Crystal & Symmetry & System & Theory & Remark & Result \\
\hline
RhAl (rhodium aluminide) & Pm$\bar{3}$m, #221 & niobium impurity atoms dissolved, rich limits from the elemental reference phases or the onset of spontaneous vacancy formation, neglecting secondary compound phases & RPBE on r2SCAN geometries & the same calculation in r2SCAN missed its lab check; this route is in doubt & equilibrium E$_a$ for Rh-vacancy-assisted diffusion from the ground-state site, Rh-rich 7.13 eV; Q (V_Rh mechanism, equilibrium, Al-rich, from the most stable site) 3.14 eV \\
gaseous bromine (Br2) & - & Br atom (bonded to Br; one of 2 alike), isolated molecule & all-electron r2SCAN ΔSCF on r2SCAN+rVV10 geometries & - & ΔBE(Br 3d5/2) vs. Br bonded to H in HBr(g) 0.10 eV \\
complex formation step NH$_3$ + [Bi(NH$_3$)$_2$(H$_2$O)$_6$]³⁺ ⇌ [Bi(NH$_3$)$_3$(H$_2$O)$_5$]³⁺ + H$_2$O in aqueous medium & - & - & ωB97M-V/SMD//B3LYP-D4 with no outer waters & this method missed its lab check; the method's mean absolute error on like measurements is 9.3 log units & lg K for complex formation at 25 °C 4.1; standard Gibbs free energy of reaction at 25 °C -23.2 kJ mol⁻¹ \\
Ag3Sn & Pmmn & D0a structure, axes b < c < a, in shear on (001) along [010], other stresses relaxed & r2SCAN & not checked against measurements & engineering shear strain γ$_m$ corresponding to the stress maximum 12.2 % \\